DFT results

Task: estimate the PBEsol0 result for AlBN2 (P-6m2) (P = 4 GPa).
Answer: calculated energy gap 3.79 eV

Q: What does DFT (LDA) give for AuLi3 (Fm-3m) (remark: without LO-TO splitting)?
A: The top zone-centre optical mode is 392 cm-1.

Task: estimate the PW91 result for ordered Si0.5Ge0.5 (Pmma) (-2.4% biaxial strain parallel to (100)).
Answer: minimum optical phonon frequency ω_min at the Γ point (imaginary modes negative) 91.94 cm-1

Task: estimate the DFT-PBEsol result for ordered Sn0.25Si0.75C (P-43m).
Answer: directionally averaged hole effective mass (harmonic mean) 0.608 m0, Voigt–Reuss–Hill shear modulus 147.9 GPa, polycrystalline Young's modulus (Hill) 351.4 GPa, second-order elastic constant C11 323.7 GPa and second-order elastic constant C12 119.7 GPa

Task: estimate the HSE06@PBE result for C4Sn3Zr (P-43m) (+1.5% [001] uniaxial strain, lateral dimensions fixed).
Answer: calculated Eg (direct) 2.978 eV

Q: What does rigid-ion Morse (force field) give for perovskite magnesium metagermanate (Pnma) (+3% [001] uniaxial strain, lateral dimensions fixed)?
A: The energy difference ΔE with respect to the unstrained lattice is 9.337 meV per atom and the uniaxial stress (tension positive) is 10.31 GPa.

Task: estimate the DFT-PBEsol result for MnFe2 (Cmme) (+2.4% biaxial strain in the (100) plane, other dimensions held).
Answer: avg. NN distance rNN 2.422 Å, distance from iron to the closest atom in its first coordination shell 2.439 Å and longest Fe–neighbour distance in the first coordination sphere 2.472 Å

Task: estimate the mBJ result for AgO2Sc (R-3m) (lattice parameters set to KScO2 values).
Answer: calculated Eg (direct) 3.596 eV